When YLuTa2O8 (space group P2) is calculated with B3LYP, the calculated largest gap near E_F is 5.995 eV and the calculated energy separation between the highest filled and lowest empty states is 5.995 eV.
We ran HSE06 on GeSi11 (space group C2) and found that its calculated largest gap near E_F is 1.268 eV and its calculated energy separation between the highest filled and lowest empty states is 1.268 eV.
We ran PBEsol on neutral Zr on the Hf site (Zr_Hf) (site 2 of 2) in hafnium zirconium oxide Hf₃ZrO₈ (space group P2/m) (supercell of 24 atoms) and found that its calculated largest gap near E_F is 3.581 eV and its calculated energy separation between the highest filled and lowest empty states is 3.581 eV.
When the lead tin oxide PbSnO₂ (space group Imma) is calculated with mBJ, the calculated largest gap near E_F is 0.959 eV and the calculated energy separation between the highest filled and lowest empty states is 0.959 eV.